MgAl<sub>2</sub>O<sub>4</sub> [Cmcm], ε_[001] = -0.5%, uniaxial / MACE-MPA-0 (machine-learned potential) / total energy per atom referenced to zero strain 0.242 meV per atom / σ<sub>uniaxial</sub> (tensile > 0) -1.750 GPa
Ge<sub>13</sub>C [I-4m2], +1% (001) biaxial strain / HISS / total energy per atom referenced to zero strain 2.214 meV per atom / half-trace of the in-plane stress tensor (compression negative) 1.682 GPa
AuCl [I41/amd], +3% biaxial strain in the (001) plane / r2SCAN / total energy per atom referenced to zero strain 2.893 meV per atom / half-trace of the in-plane stress tensor (compression negative) 0.679 GPa
hexagonal MoSi<sub>2</sub>, [1-100], [0001] shear strain component = +3.6% / r2SCAN+D3(BJ) / total energy per atom referenced to zero strain 8.565 meV per atom / shear stress component 5.816 GPa
KRhSe<sub>2</sub> [R3m], +3% biaxial strain in (0001), no Poisson relaxation / r2SCAN / total energy per atom referenced to zero strain 19.46 meV per atom / half-trace of the in-plane stress tensor (compression negative) 4.234 GPa
Pt2Cu5Ni [I4/mmm], +1% biaxial strain in the (100) plane / BEEF-vdW / total energy per atom referenced to zero strain 1.815 meV per atom / half-trace of the in-plane stress tensor (compression negative) 2.385 GPa
Mg3Zn2O5 [I4/mmm], +5.4% shear strain between [001] and [100] / r2SCAN / total energy per atom referenced to zero strain 10.87 meV per atom / shear stress component 6.814 GPa
KPtO6I [P312], +1.5% biaxial strain in the (11-20) plane, other dimensions held / PBEsol / total energy per atom referenced to zero strain 2.759 meV per atom / half-trace of the in-plane stress tensor (compression negative) 1.837 GPa
half-Heusler TiPdGe, +0.75% (110) biaxial strain / r2SCAN / total energy per atom referenced to zero strain 1.391 meV per atom / half-trace of the in-plane stress tensor (compression negative) 1.821 GPa
Ni2GeO4 [Fd-3m], -1% biaxial strain in the (001) plane / rigid-ion Morse (force field) / total energy per atom referenced to zero strain 1.832 meV per atom / half-trace of the in-plane stress tensor (compression negative) -2.949 GPa
Cs<sub>2</sub>SeI<sub>4</sub> [I4/mmm], +2.4% biaxial strain in (001), no Poisson relaxation / WC / total energy per atom referenced to zero strain 2.163 meV per atom / half-trace of the in-plane stress tensor (compression negative) 0.314 GPa
Mg<sub>2</sub>AgGaTe<sub>4</sub> [I-42m], ε_[001] = +4.5%, uniaxial / LDA / total energy per atom referenced to zero strain 5.486 meV per atom / σ<sub>uniaxial</sub> (tensile > 0) 1.366 GPa
ordered InAs<sub>0.5</sub>P<sub>0.25</sub>Sb<sub>0.25</sub> [I-4], +2% (001) biaxial strain / SG4 / total energy per atom referenced to zero strain 4.640 meV per atom / half-trace of the in-plane stress tensor (compression negative) 1.290 GPa
V2MoO8 [Cmm2], +1% biaxial strain in the (001) plane / CHGNet 0.3.0 (machine-learned potential) / total energy per atom referenced to zero strain 2.384 meV per atom / half-trace of the in-plane stress tensor (compression negative) 2.774 GPa
NbPO5 [P4/nmm], +1.6% biaxial strain in the (100) plane, other dimensions held / r2SCAN+D3(BJ)-ATM / total energy per atom referenced to zero strain 5.098 meV per atom / half-trace of the in-plane stress tensor (compression negative) 4.027 GPa
InAl4P4As [R3m], +2% uniaxial strain along [1-100], other dimensions held / PBEsol / total energy per atom referenced to zero strain 3.787 meV per atom / σ<sub>uniaxial</sub> (tensile > 0) 2.746 GPa